DFT results

formula & system & theory & remark & NQCC C_Q for ²H [MHz] & asymmetry ηQ of the quadrupole coupling tensor \\
\hline
InGaZnO4 (amorphous, low density, 5.24 g/cm³) & H atom (neighbours Zn at 1.57 Å (which has 2 O), In at 2.09 Å (4 O); nearest O at 2.77 and 2.82 Å) at an O vacancy holding one H (charge -1; as H on metal; the missing O was bonded to 1 In and 2 Zn; nearest metals In at 1.7 Å, Zn at 1.8 Å, Zn at 1.9 Å, Zn at 2.5 Å and Zn at 3.2 Å) & HSE06 on r2SCAN geometries & such values missed their lab check, which had only other elements; a learned potential made the glass; metals trap two of the electrons, and in HSE06 such forms are almost never as stable as charge +1 & 0.066 & 0.26 \\
amorphous multicomponent oxide with In, Ga and Zn cations in a mole ratio of 2:2:1 & H atom (of a hydroxyl; nearest O at 0.977 and 1.77 Å; its O has Zn at 1.99 Å (which has 4 O), Ga at 2.05 Å (5 O), In at 2.24 Å (4 O)) at interstitial H (charge -1; as a hydroxyl; nearest metals Ga at 2.3 Å, In at 2.4 Å, In at 2.4 Å, Zn at 2.5 Å and Ga at 2.5 Å) & r2SCAN & such values missed their lab check, which had only other elements; a learned potential made the glass; it may ionize in a larger cell; metals trap two of the electrons, and in HSE06 such forms are almost never as stable as charge +1 & 0.238 & 0.05 \\